Calculated properties

DFT (PBEsol) gives CuAu-type In₀.₅Ga₀.₅As (at 6 gigapascals) a lowest optical phonon at the zone centre (negative if imaginary) of 43.99 cm⁻¹.
PET-OMAD-S (machine-learned potential) gives CsRbZrBr3I3 (space group C2) a shear modulus (Hill average) of 4.58 GPa and a Young's modulus (Hill average) of 11.89 GPa.
DFT (PBEsol) predicts that Mo1 N2 Zr1 (space group P6̄m2) (+4.5% shear, axes [11̄00] and [112̄0]) has a density of states within about 0.2 eV of the Fermi level of 0.527 states/eV per atom, an energy relative to the unstrained cell of 9.858 meV/atom and a shear stress of 6.487 GPa.
DFT (PBE) predicts that trigonal LiNbO₃ (initial space group R3c) has an energy relative to the R-3c structure of -30.11 meV/atom.